Crystal  Space group  System  Method  Electron work function [eV]
HfZrCS(11-20) slab  R3m, rhombohedral  6.7 Å thick layer  HISS  3.5